* Sc6ZnSe5 (No. 12), (010) face, 17.2 Å film: r²SCAN electron work function 2.9 eV
* FeCo3Ge (No. 63), (110) face, 7.6 Å film: HSE03 (remark: doubtful) electron work function 4.3 eV
* CoNiSi (No. 62), (110) face, 4.4 Å film: vdW-DF-cx electron work function 4.7 eV
* Au6Cu7 (No. 166), (10-11) face, 12.6 Å film: BEEF-vdW electron work function 4.9 eV
* BaCa2Au2 (I4/mmm), (100) surface, 9.6 Å film: r2SCAN+SOC electron work function 2.7 eV
* IrCoCuAl (No. 216), (110) face, 4.1 Å film: HSE03 electron work function 4.7 eV
* U2PN2 (P-3m1), (10-11) surface, 5.8 Å film: DFT-LDA (remark: doubtful) electron work function 2.6 eV
* BaMgCu2 (No. 166), (11-20) face, 4.5 Å film: HSE12s electron work function 2.9 eV
* VSn2 (No. 181), (0001) face, 9.7 Å film: HSE (remark: doubtful) electron work function 4.2 eV
* YMnGe, (001) film, about 14 Å thick (on the ordered crystal's own axes): HSE (remark: doubtful) electron work function 2.8 eV
* Ti2MoSb (No. 123), (110) face, 12.0 Å film: HSE electron work function 4.3 eV
* Y3Au2Ag3 (P-62m), (10-10) surface, 19.1 Å film: r2SCAN+SOC electron work function 3.4 eV
* CaLa4Zn5 (No. 123), (101) face, 10.8 Å film: r²SCAN electron work function 3.1 eV
* TaWMo2 (P4/mmm), (110) surface, 4.5 Å film: DFT-LDA electron work function 4.4 eV
* Pd3Au2In2Sn (No. 160), (11-20) face, 11.1 Å film: GAM electron work function 4.3 eV
* Fe5Ni6Ge (No. 71), (001) face, 15.7 Å film: r²SCAN electron work function 4.6 eV